When a sheet of SnPt2Se6 (on the lattice of SnPt2S6) is calculated with DFT (r2SCAN), the ionization potential is 5.39 eV.